Compound & Space group & System & Theory & H vacancy migration barrier [eV] \\
\hline
Sr2MgH6 & P-3m1 & ion: H, by: vacancy, directions: 1 & r2SCAN (on a learned potential's structures, which DFT didn't relax again where its forces were small, with any size correction from that potential's own relaxations) & 0.07 \\
Cs3CaH5 & P4/mmm & ion: H, by: vacancy, directions: 1 & r2SCAN (on a learned potential's structures, which DFT didn't relax again where its forces were small, with any size correction from that potential's own relaxations) & 0.28 \\